First-principles data

Q: What does r²SCAN+rVV10 give for the zirconium tin oxide Zr5Sn3O in P6_3/mcm?
A: The net magnetic moment μ is 0.0 μB per atom.

Q: What does r2SCAN give for the (170) facet of Mg-Co-Ga compound MgCoGa2 in Cmcm (non-spin-polarized)?
A: The specific surface energy is 1.1 J/m².

Task: estimate the r2SCAN result for the calcium vanadium oxide Ca2V2O7 in P-1.
Answer: self-trapped hole (STH) level above Ev 2.23 eV and hole self-trapping energy 0.707 eV

Q: What does r²SCAN+rVV10 give for the sodium rhenium bromide Na2ReBr6 in R-3?
A: The maximum local magnetic moment is 1.99 Bohr magnetons, the net magnetization is 0.00 T and the min(E_non-FM) − EFM is -9 meV per magnetic atom.